First-principles data

| compound | symmetry | system | functional | result |
|---|---|---|---|---|
| InGa2AlAs4 | Pmm2 | +1.6% biaxial strain in the (100) plane | r²SCAN | lowest zone-center optical phonon frequency (negative if imaginary) 57.58 cm^-1 |
| Y₂ZnGeN₄ | I4̄ | - | TASK | electron band mass 0.52 mₑ |
| SrPdH₆ | R3̄m | [0001] axis strained uniaxially by -0.75% | r²SCAN | average transverse strain 0.162 % |
| ZrReSn₂S₈ | C2/m | - | GAM | near-Fermi-level density of states (DOS, window half-width ≈ 0.4 eV) 0.500 states/eV per atom |